hybrid DFT (HSE06) gives 6H-BaRuO3 (P63/mmc) a formation energy of -1.8 eV per atom.

DFT (LDA) gives GaCuY2 (Fm-3m, #225) (remark: doubtful: it includes the strain energy of another functional's geometry) a formation energy of -0.4 eV per atom.

rev-vdW-DF2 gives PtSn2S4Se2 (Cm, #8) (remark: doubtful: it includes the strain energy of another functional's geometry) a formation energy of -0.4 eV per atom.

DFT (LDA) gives TaNaN2 (I-42d, #122) (remark: doubtful: it includes the strain energy of another functional's geometry) a formation energy of -1.1 eV per atom.